Calculated properties

Task: estimate the HSE06 hybrid DFT result for the Li_{Zn}–Mg_{Zn} center in wurtzite zinc oxide (P63mc, #186) (charge 0, spin 1/2, about Cs symmetry, nucleus: Zn with 4 O at 1.93 to 2.02 Å, 2.02 Å from the atom with the most spin) (remark: the isotropic part lacks core polarization).
Answer: isotropic ⁶⁷Zn hyperfine coupling a -19.6 MHz and axial ⁶⁷Zn hyperfine coupling b (A∥ = a + 2b) 2.45 MHz

Q: What does r2SCAN on HSE06 geometries give for the Li_{Zn}–Zn_{Ga} center in IGZO (P2/m, #10) (Ga and Zn ordered in rows, charge +1, spin 3/2, about C1 symmetry, nucleus: Zn with 4 O at 1.94 to 1.98 Å, 6.26 Å from the atom with the most spin) (remark: the isotropic part lacks core polarization)?
A: The isotropic ⁶⁷Zn hyperfine coupling a is -8.84 MHz and the axial ⁶⁷Zn hyperfine coupling b (A∥ = a + 2b) is 1.76 MHz.